Computed values

the (101) Sm2BeGa2O7 surface (P-421m, tetragonal) was studied in r²SCAN, where its surface energy equals 1.19 J/m². La2AlGeO6 (C2/m, monoclinic) was studied in r²SCAN, where its largest atomic moment equals 0.20 μB, its magnetisation equals 0.00 T, its size of the spin polarisation at Fermi level equals 0.00 % and its lead of parallel spins over the best other order equals -35 meV per magnetic atom. the (105) YHf2Ir2 surface (I4/mmm, tetragonal) was studied in r²SCAN, where its work function equals 3.41 eV. Within HSE06, MgZn2N2 (P-3m1, trigonal) is found to have a computed least direct gap of 1.45 eV. Ga3SbAs2 (Imm2, orthorhombic) was studied in r2SCAN+rVV10, where its density equals 5.46 g/cm³ and its cohesive energy equals 3.34 eV/atom. Within r²SCAN, Hf2Zr7InC8Sb (R3m) is found to have a volume of 14.8 Å³ per atom. Within DD-r2SCANH with spin-orbit coupling, Zn25Be2S26 (Imm2, orthorhombic) is found to have a computed band gap of 3.36 eV. Ni3Ge2 (Pmma) was studied in PBEsol, where its volume equals 12.4 Å³ per atom. the (310) Ag3NbS4 surface (P-43m, cubic) was studied in r2SCAN+rVV10 (remark: may be polar), where its surface energy equals 0.59 J/m². KTlZrF8 (C2/c, monoclinic) was studied in HSE06, where its magnetic moment equals 0.00 μB per atom. Within r²SCAN, the (112) surface plane of Sc8V7O28(NO4) (I-42m, tetragonal) is found to have a surface energy of 0.77 J/m². Within r²SCAN, MgZnAs4 (F222, orthorhombic) is found to have a binding energy of a hydrogen-like acceptor of 21.0 meV, an orbital radius of a hydrogen-like acceptor of 22.5 Å, a binding energy of a hydrogen-like donor of 10.3 meV, an orbital radius of a hydrogen-like donor of 46.8 Å and a static permittivity that screens a point charge of 14.9.